* YFeC (P42/mmc), neutral Y vacancy, 24-atom cell: HSE06 DOS near EF (about ±0.4 eV) 0.332 states/eV per atom, spin polarization ratio near the Fermi energy -10.44 %, net magnetic moment of the simulation cell (spin only) 20.57 μB, largest on-site spin moment 2.907 μB
* Sc3RuCoGa4 (P3), neutral Sc vacancy, 27-atom cell: HSE06 DOS near EF (about ±0.4 eV) 0.423 states/eV per atom
* MgZr2N3 (Pnma), Sn substituting for Mg, 1 in 8: TM DOS near EF (about ±0.4 eV) 0.180 states/eV per atom
* TaMoCN (P-3m1, trigonal): r2SCAN+rVV10 DOS near EF (about ±0.4 eV) 0.279 states/eV per atom
* Ir3Pt2Ni (P-1): LDA DOS near EF (about ±0.4 eV) 1.349 states/eV per atom
* Y6BS5 (C2/m, monoclinic): HISS DOS near EF (about ±0.4 eV) 0.283 states/eV per atom
* Zr2Cu2GeSiP2 (P-4m2), Na substituting for Zr, 1 in 8: HISS DOS near EF (about ±0.4 eV) 0.165 states/eV per atom
* HfZrS3Te (P-3m1, trigonal), neutral sulfur on the hafnium site (S_Hf), 36-atom cell: MS0 DOS near EF (about ±0.4 eV) 0.258 states/eV per atom